r²SCAN run on trigonal RbGeSbBr6 [P312], ε_[0001] = +1%, uniaxial finished: atomic volume = 38.7 Å³/atom